Simulation summary

## chalcopyrite MgSiAs2 (I-42d)
r2SCANh results
magnetic moment per atom: 0.00 μB/atom

## KFeO2 (Pna21), double counting: following, kelvin: 600
PBEsol+DMFT at 600 K results
share of the density of states projected onto magnetic ions at the poorer gap edge in dynamical mean-field theory (0 if there is no gap or a wide band sets it): 39 %

## tetragonal Cs4Co3O8 (P-4, tetragonal)
r2SCAN+U results
remark: the magnetic order is undecided
max. atomic moment: 2.86 Bohr magnetons
magnetic polarization J: 0.00 T
energy advantage of parallel spin alignment over the best alternative arrangement: -309 meV per magnetic atom

## B2 TiCo
PBE results
max. atomic moment: 0.98 Bohr magnetons
magnetic polarization J: 0.38 T
absolute value of the spin polarization at EF: 58 %
energy advantage of parallel spin alignment over the best alternative arrangement: 31 meV per magnetic atom

## monoclinic K2HgIBr3 (P21, monoclinic)
r2SCAN+rVV10 results
formation enthalpy: -1.29 eV atom⁻¹

## WCo2Pd2 (C2/m)
r2SCAN results
mass density: 12.62 g/cm³
ΔE vs. competing phases: 170 meV/atom
cohesive energy of the solid: 5.00 eV atom⁻¹
DOS(EF): 0.47 per eV per atom

## tetragonal LaIrAl4Si2 (P4/mmm, tetragonal)
PBE results
mass density: 5.56 g/cm³
ΔE vs. competing phases: -62 meV/atom
cohesive energy of the solid: 4.96 eV atom⁻¹
DOS(EF): 0.33 per eV per atom

## cubic NaAgZn2F6 (Fm-3m, cubic)
HSE06 results
computed band-gap energy: 4.45 eV